Q: What does r²SCAN with HSE06 band edges give for interstitial O in TiO2-II [Pbcn] (in the growth that favours it most)?
A: The defect formation energy of the +2 charge state for EF at the valence band edge is 1.15 eV, the defect formation energy of the +1 charge state for EF at the valence band edge is 2.36 eV, the defect formation energy of the 0 charge state for EF at the valence band edge is 3.57 eV, the defect formation energy of the -1 charge state for EF at the valence band edge is 6.58 eV and the defect formation energy of the -2 charge state for EF at the valence band edge is 8.26 eV.

Task: estimate the r2SCAN result for monoclinic YbCuGa3(112) surface [C2/m, monoclinic] (Cu termination above Ga).
Answer: surface energy per unit area 0.99 J m-2

Q: What does HSE06 give for a complex of an aluminum dopant on a magnesium site and a boron dopant on a magnesium site (Al(Mg)–B(Mg)) in rock-salt MgO (remark: Al_Mg–B_Mg(-1) has rearranged away from the named sites; Al_Mg–B_Mg(-3) can rearrange into a lower defect; Al_Mg–B_Mg(-3) has rearranged away from the named sites; the host may rearrange around Al_Mg–B_Mg(-3); some electrons of Al_Mg–B_Mg(-3) may be the host's own; Al_Mg–B_Mg can rearrange into a lower defect)?
A: The (3−/−) defect level above the top of the valence band is 6.32 eV and the (3−/−) defect level below the bottom of the conduction band is 0.22 eV.

Q: What does r²SCAN+U give for the (011) surface of FeTaO4 [P2/c] (ending in O over Fe)?
A: The depth of empty surface states below the conduction band minimum is 0.28 eV and the mean of the two principal surface stresses (tension positive) is 0.3 N/m.

Q: What does HSE06 give for a complex of an aluminum dopant on a silicon site and a sodium interstitial defect (Al(Si)–Na(i)) in α-quartz SiO2 (remark: the host may rearrange around Al_Si–Na_i(-2); some electrons of Al_Si–Na_i(-2) may be the host's own; the host may rearrange around Na_i(-1))?
A: The association energy for (Al(Si)-Na(i))^{2-} formed from Al(Si)^{-} + Na(i)^{-} (positive if bound) is -0.27 eV.

Q: What does r²SCAN with HSE06 band edges give for Cl on O's site in Ca2Zr3O8 [C2/m] (site 4i at 0.4 0 0.57) (remark: further charges may be stable)?
A: The (0/+) defect level above the top of the valence band is 4.65 eV and the donor ionization energy (0/+) is 0.74 eV.

Task: estimate the r²SCAN+rVV10 with HSE06 band edges result for a lead monovacancy (V(Pb)) in orthorhombic Na2PbI4 [Cmmm, orthorhombic].
Answer: (2−/−) defect level above the top of the valence band 1.34 eV and (2−/−) defect level below the bottom of the conduction band 2.23 eV

Task: estimate the r²SCAN with HSE06 band edges result for Si on V's site in Mg2VN3 [Cmc21] (remark: further charges may be stable).
Answer: unpaired-spin count for q = 0 1 and unpaired-spin count for q = -1 0.00